Calculated properties

## asymmetric 40.5° grain boundary (5 -14 3)/(-5 -13 6) (Σ23) in fcc Al
DFT-r2SCAN results
largest void radius, taken to atomic centers with no atomic radius subtracted: 2.29 angstrom